Calculated properties

AgCu (space group P4/mmm) by DFT (PBEsol) (remark: doubtful) → 193 nm refractive index 1.133
Pt₅Sn₂ (space group P4/mmm), +1% [110] uniaxial strain by PET-OMat-S (machine-learned potential) → volume per atom 18.1 Å³ per atom
PdZnO₂ (space group R3̄m) by PET-OMat-S (machine-learned potential) → lowest ω_opt(Γ) (< 0 if imaginary) 145.7 cm-1
InNbP₂O₈ (space group C2/m), pressure: 6 GPa by DFT (PBEsol) → median optical transition energy 4.434 eV
YNiIn (space group C2/m) by PET-OMat-S (machine-learned potential) → G_H 29.80 GPa, VRH Young's modulus 78.97 GPa, ΔE relative to P6̄2m 37.19 meV per atom, Poisson's ratio (Hill) 0.325, speed of sound (longitudinal, polycrystalline) 4.067 km s⁻¹, shear sound speed (polycrystalline) 2.072 km s⁻¹
Cu₈In₃Sn (space group R3m) by optB88-vdW → density of states within about 0.4 eV of the Fermi energy 0.257 states/eV per atom
CrZr₂NbN₄ (space group I4̄m2), AFM stacking of FM (101) layers by DFT (PBEsol) → density of states within about 0.4 eV of the Fermi energy 0.431 states/eV per atom, maximum spin magnetic moment on a single atom 2.584 μB, energy relative to the FM-initialized state 62.42 meV per Cr atom
GdRu2GeC (space group Cmcm) by DFT (PBEsol) → E_form -0.50 eV/atom